DFT results

## TlCuZrS3 (space group #63)
r2SCAN results
electronic permittivity: 9.36
lowest optical vibration: 30 cm⁻¹
highest vibration at Γ, with the longitudinal shift: 341 cm⁻¹
frequency of Cu in step with its own copies: 145 cm⁻¹